compound  case  method  remark  Cu 2p3/2 core-electron binding energy (CEBE) from E_F on a scale anchored to one measured line [eV]  ΔE_B(Cu 2p3/2) relative to the substrate line [eV]  Cu 2p3/2 initial-state shift vs. the substrate line [eV]  final-state term of ΔE_B(Cu 2p3/2) relative to the substrate peak [eV]
clean Cu(111)  surface Cu atom (bonded to 9 Cu, and to I of the adsorbate; level with the adsorbate-free surface's top heavy atom; one of 5 alike) beside intact adsorbed HfI4, coverage = 1.14/nm2  r2SCAN ΔSCF on r2SCAN+rVV10 geometries  its lab check passed, but had no case like this  932.68  -0.12  -0.27  0.15